Computed values

| Crystal | System | Method | Remark | Result |
|---|---|---|---|---|
| N on O's site near the interface of SiO2 on Si(001) | 0.5 Å deep in the a-SiO₂ layer measured from interface 2, bonded to 2 Si | HISS | one site in one model; one charge is only metastable; includes a wider rearrangement of the stack; the same calculation in HSE06 missed its lab check | transition level above valence band of Si (+1/0) -0.64 eV |
| silicon vacancy close to the Si(001)/Si₂N₂O interface | 3.5 angstroms inside the silicon from interface 1 | DFT (r2SCAN) | one site in one model; one charge is only metastable; a nearby site is lower; a lower state of another sort isn't counted; a broken-symmetry spin state; the same calculation in HSE06 missed its lab check | transition level above valence band of Si (+2/+1) -0.33 eV; transition level above valence band of Si (-1/-2) 0.86 eV |
| C_Si + H near the HfO₂/Si(001) interface | 3.2 Å below the upper HfO₂/Si(001) interface (interface 1), in the Si | TASK | one site in one model; the passivant doesn't stay bonded at the defect; its depth differs with its charge; the same calculation in HSE06 missed its lab check | transition level above valence band of Si (+1/-1) 0.96 eV |
| silicon vacancy close to the Si(001)/HfSiO₄ interface | site coordinated to 4 Si in the Si layer, 1.8 Å below its upper (001) interface with HfSiO₄ (interface 1) | DFT (r2SCAN) | one site in one model; a metastable level in HSE06; a nearby site is lower; a lower state of another sort isn't counted; the defect moves or rebonds away from this site; its rebonding leaves an atom further out short of a bond; not converged with the cell's size; the same calculation in HSE06 missed its lab check | transition level above valence band of Si (-1/-2) 0.61 eV |
| interstitial H near the interface of pseudomorphic Si on Si0.75Ge0.25(001) | 2.7 Å into the Si0.75Ge0.25 from interface 1, bonded to 2 Si at charge +1, bonded to 1 Si at charge -1 | hybrid DFT (HSE06) | one site in one model; a metastable level; this method missed its lab check | transition level above valence band of Si (0/-1) 0.59 eV; transition level below conduction band of Si (0/-1) 0.39 eV |
| Si vacancy near the interface of a ZrO₂/SiO₂ stack on Si(001) | site coordinated to 4 Si in the Si layer, 1.7 Å below its upper (001) interface with SiO₂ (interface 1) | hybrid DFT (HSE06) | one site in one model; includes a wider rearrangement of the stack; this method missed its lab check | transition level above valence band of Si (0/-1) 0.65 eV; transition level below conduction band of Si (0/-1) 0.48 eV; transition level above valence band of amorphous SiO2 (0/-1) 4.61 eV; transition level below conduction band of amorphous SiO2 (0/-1) 2.86 eV; transition level above valence band of amorphous ZrO2 (0/-1) 3.74 eV; transition level below conduction band of amorphous ZrO2 (0/-1) 1.32 eV |
| B substituting for Si near the interface between Si₄O₅N₂ and Si(001) | 1.1 angstroms inside the silicon from interface 1 | hybrid DFT (HSE06) | one site in one model; this method missed its lab check | transition level above valence band of Si (+1/-1) 0.62 eV |
| S-substituted two-Si-backed N dangling bond in the interface region of Si₃N₄ on Si(001) | at a depth of 0.4 Å in amorphous Si₃N₄ from interface 1 | TASK | one site in one model; one charge is only metastable; its depth differs with its charge; the same calculation in HSE06 missed its lab check | transition level above valence band of Si (+2/0) -1.47 eV; transition level above valence band of Si (+1/0) -2.38 eV |